DFT results

Y3Sc7, (100) film, about 8 Å thick ({110} on the underlying cubic axes), with Hf for the outermost Sc / WC / work function φ: 3.14 eV
Al₂Y₄La, (112̄0)-cut slab, ≈8-Å-thick layer with the outermost Al substituted by Cd, indices in the ordered crystal's lattice basis / HSE12 / work function φ: 3.34 eV
Ni3Cu (P4/mmm), (110) surface, 5.2 Å film / DFT-PBEsol / work function φ: 5.01 eV
La3Cu (Pnma), (100) surface, 7.0 Å film / DFT (r2SCAN) / work function φ: 2.83 eV
Mo₂VB₂ (101) surface (P4/mbm), 8.2 Å thick film / DFT (LDA) / work function φ: 4.37 eV
Al₅CuY₃ (101̄0) surface (P6̄2m), 6.0 Å thick film / vdW-DF3-opt1 / work function φ: 3.51 eV
Ga₄Ni₂CoCa (112̄0) surface (R3̄m), 4.0 Å thick film / DFT-PBEsol / work function φ: 4.23 eV
Co₄Fe (0001) surface (R3̄m), 12.0 Å thick film / BEEF-vdW / work function φ: 4.55 eV